RPBE gives C substituting for N at the Σ5 (210)[001] symmetric tilt grain boundary in rock-salt TiN (one solute per 0.80 nm² of boundary area) (remark: not checked against measurements) an E_seg at the most stable segregation site, relative to a substitutional site in bulk TiN (negative if bound) of -0.05 eV.